First-principles data

We ran LDA on orthorhombic Zr2GaBi (space group Amm2, No. 38) (+3% shear strain between [001] and [010]) and found that its mean density of states in a window of roughly ±0.2 eV centred on E_F is 0.357 states/eV per atom, its average band velocity magnitude at E_F is 3.758 10⁵ m/s, its elastic strain energy is 1.783 meV atom⁻¹ and its shearing stress is 0.926 GPa. We ran LDA on rhombohedral Co4GaGe3 (space group R3, No. 146) (-1% biaxial strain in the (11-20) plane) and found that its mean density of states in a window of roughly ±0.2 eV centred on E_F is 0.891 states/eV per atom, its degree of spin polarisation around E_F is -16.49 % and its max. atomic spin moment m_s is 0.123 Bohr magnetons. When tetragonal PtGeSeTe (space group P4/mmm, No. 123) is calculated with WC, the mean density of states in a window of roughly ±0.2 eV centred on E_F is 0.380 states/eV per atom and the average band velocity magnitude at E_F is 9.831 10⁵ m/s. When Na5NiSN2 (space group P4/mmm) is calculated with PBEsol, the mean density of states in a window of roughly ±0.2 eV centred on E_F is 0.510 states/eV per atom, the degree of spin polarisation around E_F is 98.65 % and the max. atomic spin moment m_s is 0.477 Bohr magnetons. We ran LDA on tetragonal tantalum digermanide (space group I4/mmm, No. 139) (+3% uniaxial strain along [100], other dimensions held) and found that its mean density of states in a window of roughly ±0.2 eV centred on E_F is 0.276 states/eV per atom, its average band velocity magnitude at E_F is 7.857 10⁵ m/s, its elastic strain energy is 11.47 meV atom⁻¹ and its axial stress under uniaxial loading (tensile positive) is 7.663 GPa. When monoclinic MoCrSi2 (space group P21, No. 4) (-2.4% biaxial strain in the (001) plane, other dimensions held) is calculated with revPBE, the mean density of states in a window of roughly ±0.2 eV centred on E_F is 0.847 states/eV per atom. We ran revPBE on AlTaS4 (space group Cmmm) and found that its mean density of states in a window of roughly ±0.2 eV centred on E_F is 0.156 states/eV per atom. We ran PBEsol on an atomically thin sheet of WReSe4 (+3.6% biaxial strain in its plane) and found that its mean density of states in a window of roughly ±0.2 eV centred on E_F is 0.354 states/eV per atom, its elastic strain energy is 36.06 meV atom⁻¹ and its avg. in-plane σ_2D (tension > 0) is 4.644 N/m. When orthorhombic Ni3Ag (space group Cmmm, No. 65) is calculated with PBE, the mean density of states in a window of roughly ±0.2 eV centred on E_F is 1.442 states/eV per atom, the average band velocity magnitude at E_F is 2.228 10⁵ m/s, the degree of spin polarisation around E_F is -73.88 % and the max. atomic spin moment m_s is 0.588 Bohr magnetons. We ran PBE on monoclinic HfW2TiSi4 (space group Pm, No. 6) (+1% biaxial strain in the (001) plane) and found that its mean density of states in a window of roughly ±0.2 eV centred on E_F is 0.315 states/eV per atom. When orthorhombic HfNbGeO6 (space group Imm2, No. 44) is calculated with PBE, the mean density of states in a window of roughly ±0.2 eV centred on E_F is 0.101 states/eV per atom. We ran PBE on tetragonal AuZr2 (space group I4/mmm, No. 139) (on the lattice of CuZr2) (remark: doubtful) and found that its mean density of states in a window of roughly ±0.2 eV centred on E_F is 0.496 states/eV per atom. We ran PBE on rhombohedral In2NSb (space group R3m, No. 160) (+1.5% uniaxial strain along [11-20]) and found that its mean density of states in a window of roughly ±0.2 eV centred on E_F is 0.312 states/eV per atom. We ran r2SCAN on AgCu2Sb (space group F-43m) (at 4 GPa) and found that its mean density of states in a window of roughly ±0.2 eV centred on E_F is 0.279 states/eV per atom and its average band velocity magnitude at E_F is 6.483 10⁵ m/s. We ran PBE on tetragonal Ba2HfReO6 (space group P4/mmm, No. 123) and found that its mean density of states in a window of roughly ±0.2 eV centred on E_F is 0.267 states/eV per atom. We ran LDA on trigonal RuMo2 (space group P-3m1, No. 164) and found that its mean density of states in a window of roughly ±0.2 eV centred on E_F is 1.318 states/eV per atom and its average band velocity magnitude at E_F is 4.029 10⁵ m/s.